formula & space group & system & theory & remark & result & expt. \\
\hline
V & Im-3m & (001) surface, 10.4 Å film & PBEsol & - & mean distance to the nearest neighbour 2.509 Å; distance between the film's outermost nuclei 8.575 Å; shortest distance between two atoms 2.465 Å & - \\
AgCu3 & P4/mmm & (110) surface, 5.7 Å film & HSE06 & - & density of states within about 0.2 eV of the Fermi level 0.280 states/eV per atom & - \\
Sr$_2$RuNbO$_6$ & #225 & - & PBEsol+DMFT & - & largest lasting moment of a d shell in the paramagnet 0.798 μB; largest instantaneous moment of a d shell 1.407 μB & - \\
FeAl3Si2 & Pbcn & Mn substituting for Fe, 1 in 4 & HSE06 & - & density of states within about 0.4 eV of the Fermi level 0.213 states/eV per atom & - \\
TiNb$_2$Mo$_3$ & #123 & (110) slab, 4.5 Å film & PBEsol & - & surface energy 2.71 J/m² & - \\
Sr$_2$CaMg$_3$ & #123 & (110) slab, 8.6 Å film & HSE06 & doubtful: it includes the strain energy of another functional's geometry & surface energy 0.52 J/m² & - \\
CsCoC$_4$O$_4$ & #82 & N replacing O, 1 in 16 & LDA & - & net spin moment of the cell 1 μB; largest spin moment on one atom 0.773 μB & - \\
ZnO & #156 & neutral O vacancy (site 2 of 5), 30-atom cell & DD-RSH-CAM & - & calculated widest gap near the Fermi level 3.100 eV; calculated gap between filled and empty levels 3.100 eV & undoped ZnO (P63mc): band gap 3.2 eV (300 K) \\